At the r²SCAN+rVV10 level, the coincidence interface of NiAl(110) with O-terminated α-quartz SiO2(0001) (near-coincidence 15:8 cell, rotated through 30°, SiO2 layer under 2.9% and 0.8% in-plane strain) (remark: not checked against measurements; an idealized interface; a lower structure may exist; the partner has distorted; the bare oxygen-rich face may have a lower form; its electronic or magnetic state is unsure) shows a work of separation between the interfacial NiAl layer and the rest of the NiAl of 3.80 J/m2.

At the r2SCAN level, a N–vacancy defect pair (N_O–v_Sc) in C-type scandium oxide (charge +2, C1 symmetry, atom: the defect's N, with 2 O as neighbours) shows a bond angle θ(O-N-O) of 114 degrees.

According to PBEsol, As substituted for Si at the (211) twin boundary of C11b-type MoSi2 (solute coverage of one atom per 0.85 nm²) (remark: not checked against measurements) has a Rice-Wang ΔW_sep per solute, no solute migration to a better surface site after cleavage (< 0 embrittling) of -0.30 eV.

According to transition-state theory on optB88-vdW//r²SCAN+rVV10, the reaction HfCp(OMe)3 → Hf(C5H5)(OMe)2* + OMe* (HfCp(OMe)3 = (cyclopentadienyl)trimethoxohafnium) at a full inhibitor layer of (dimethylamino)trimethylsilane (bound by SiMe3(NMe2) → SiC5H14N* + ½ H2; 2.0 per nm²) on clean W(110) surface (10 Pa gas pressure, 1.48 nm² cell) (remark: not checked against measurements; from a constrained structure, not a true saddle; its electronic state is in doubt; the inhibitors move aside, over an unknown barrier; with estimated vibrations) has a log10 of the forward rate constant from the adsorbed state (s⁻¹) at 250 °C of -11.1.

At the optB88-vdW//rev-vdW-DF2 level, CH3CH2CH2CH3* dissociation to CH3CH2CH2CH2* + H* over the Ru/Si-terminated CsCl-type RuSi(110) slab (remark: the same calculation in rev-vdW-DF2 missed its lab check) shows an activation energy from the adsorbed reactant of 1.14 eV and an apparent activation energy relative to the gas-phase reactant of 0.61 eV.

At the rev-vdW-DF2//r²SCAN+rVV10 level, the reaction N-H* + HfCl4 → N-HfCl3* + HCl on β-phase Si3N4(0001) covered by 6.0 OH and 6.0 NH per nm² (in-plane cell area 1.50 nm²) (remark: not checked against measurements; other bonds change too; the slab has a lower form) shows an adsorbed-product state energy with respect to the isolated reactants of 0.35 eV, a reaction energy between isolated reactants and isolated products of 0.74 eV and an energy cost of desorbing the volatile by-product of 0.40 eV.

At the r²SCAN ΔSCF level, a Ga atom (neighbours O at 1.83, 1.88 and 1.93 Å; H at 1.53 Å; nearest metal In at 2.99 Å; 1.53 Å from the defect) at an O vacancy holding two H (charge 0; as two H on metals; the missing O was bonded to 1 In, 1 Ga and 1 Zn; nearest metals Ga at 2.0 Å, Zn at 2.2 Å, In at 2.2 Å, Ga at 3.0 Å and Zn at 3.7 Å) in low-density a-InGaZnO4 (ρ = 4.75 g/cm³) (remark: not checked against measurements; a learned potential made the glass) shows a Ga 2p chemical shift in binding energy, referenced to the average of all Ga sites in the defect-free film of -0.13 eV.

According to r²SCAN on HSE06 geometries, a vacancy of Ga next to a vacancy of P in zinc-blende GaP [F-43m] (charge +1, spin 1/2, about Cs symmetry, nucleus: Ga with 4 P at 2.31 to 2.41 Å, 4.48 Å from the atom with the most spin, mean of 2 alike) (remark: the isotropic part lacks core polarization; in a test radical the isotropic part was over 25% off the all-electron value) has an A_iso(⁶⁹Ga) of -17.9 MHz and an axial hyperfine coupling constant b of ⁶⁹Ga (with A∥ = a + 2b) of -0.58 MHz.

At the r2SCAN level, interstitial H in amorphous In-Ga oxide (In:Ga = 2:1) (remark: a learned potential made the glass; not checked against measurements; the RPA puts such levels lower in energy; some of its traps are shallow in r2SCAN, and may ionise in a larger cell) shows a SD over samples of the (+1/-1) charge-transition level between the most stable sites of each charge of 0.12 eV.

At the RPBE//rev-vdW-DF2 level, the reaction MoHCp2* → MoCp2* + H* on Mo(321) (remark: this method puts whole depositions too far uphill) shows a reaction energy with each species adsorbed separately of -0.33 eV.

At the r²SCAN+rVV10 on rescaled r²SCAN geometries level, O trapped at a vacancy in Pt [Fm-3m] (vacancies in equilibrium, under 1 bar of O2, if no compound forms) (remark: not checked against measurements; run without spin, though r2SCAN would give the crystal moments) shows a log10 of the oxygen solubility (atoms per host atom) at 100 °C of -19.1, a log10 of the oxygen solubility (atoms per host atom) at 400 °C of -12.3 and a log10 of the oxygen solubility (atoms per host atom) at 800 °C of -9.1.

At the ωB97X-D3(BJ) level, gaseous MoBr2(CO)3⁺ (doublet, cation of: dibromotricarbonylmolybdenum) shows a lowest Hirshfeld ligand spin population ρ_s(CO) of -0.01 and a Hirshfeld spin pop. per CO ligand (max) of 0.03.